1. double perovskite Sr2LuBiO6: r²SCAN density 7.50 g/cm³, energy above competing phases -55 meV/atom, cohesive energy 5.40 eV/atom